r2SCAN+rVV10 predicts that CaCu₂F₁₂ (P4̄m2, no. 115) (remark: has imaginary modes) has a wavenumber of the most imaginary phonon mode of -47 cm⁻¹, a max. phonon frequency of 702 cm⁻¹ and a maximum ωLO(Γ) of 702 cm⁻¹.
r2SCAN predicts that Sr₂NdTaO₆ (P2₁/c, no. 14) has an rms displacement u_rms of Ta along [100] at T = 298 K of 0.059 Å, a square root of the b-axis mean-square displacement of Ta at 298 K of 0.058 Å, an rms displacement of Ta along c at 298 K of 0.058 Å, an rms displacement u_rms of O along [100] at T = 298 K of 0.094 Å, a square root of the b-axis mean-square displacement of O at 298 K of 0.095 Å and an rms displacement of O along c at 298 K of 0.097 Å.
r2SCAN predicts that ZnInGaO₄ (Cmcm, no. 63) (for T = 300 K) has a heat-carrier mean free path (median) of 81 nm, a median velocity of the phonons responsible for heat conduction of 3.2 km s⁻¹ and a median relaxation time τ of the heat carriers of 23 ps.
HSE06 + spin-orbit coupling predicts that electron transport in CuHg₂BS₄ (I4̄, no. 82) has a maximum PF/τ at room temperature of 4.6 ×10¹⁰ W/(m K² s), a maximum PF/τ at 600 K of 15 ×10¹⁰ W/(m K² s) and a maximum PF/τ at 900 K of 28 ×10¹⁰ W/(m K² s).
HSE06 gives holes in DyBi2O4I (P4/mmm) a maximum PF/τ at room temperature of 17 ×10¹⁰ W/(m K² s), a maximum PF/τ at 600 K of 34 ×10¹⁰ W/(m K² s) and a maximum PF/τ at 900 K of 58 ×10¹⁰ W/(m K² s).
r2SCAN predicts that Tl₂B₁₂H₁₂ (Fm3̄, no. 202) has a single-axis rms displacement u_rms (Tl, 0 K) of 0.051 Å, a single-axis rms displacement u_rms (B, 0 K) of 0.068 Å and a single-axis rms displacement u_rms (H, 0 K) of 0.141 Å.
r2SCAN predicts that Ba₄Ir₃O₁₀ (Cmce, no. 64) (remark: may be too low, without LO-TO splitting) has a max. phonon frequency of 723 cm⁻¹.
r2SCAN predicts that RhAsS (Pca2₁, no. 29) (for T = 300 K) has a heat-carrier mean free path (median) of 130 nm, a median velocity of the phonons responsible for heat conduction of 3.4 km s⁻¹ and a median relaxation time τ of the heat carriers of 35 ps.